First-principles data

tetragonal CeGa2Ni2 (I4/mmm) was studied in WC (remark: doubtful), where its maximum site-projected spin moment equals 0.427 Bohr magnetons.